First-principles data

According to PBEsol+D3, trirutile-type Al₂TeO₆ (remark: doubtful: it includes the strain energy of another functional's geometry) has an E_form of -2.31 eV/atom.
According to rev-vdW-DF2, WTaSe₂Te₂ [P3m1] (+2% biaxial strain in the (0001) plane) has an atomic volume of 24.5 Å³ per atom.
According to GGA-PBE, Ag₃V [Pm3̄m] (+0.5% uniaxial strain along [111]) has an electronic density of states near the Fermi level (within about 0.2 eV) of 0.689 states/eV per atom, an average band velocity magnitude at E_F of 3.345 10⁵ m/s, a spin polarization near the Fermi level of 38.39 %, a max. atomic spin moment m_s of 2.766 μB, an E(ε) − E(0) of 0.148 meV atom⁻¹ and a uniaxial normal stress (compression negative) of 0.567 GPa.
At the GGA-PBEsol level, Ti₂CaPbO₆ [Cmcm] shows a crystallographic density D_x of 6.289 g cm⁻³, an average nearest-neighbour interatomic distance of 2.068 angstrom, a unit-cell edge length a of 7.713 angstrom, a unit cell dimension b of 7.775 angstrom, a c of 7.731 angstrom and a mean bond length between the Pb site and its 10 nearest neighbours of 2.684 angstrom.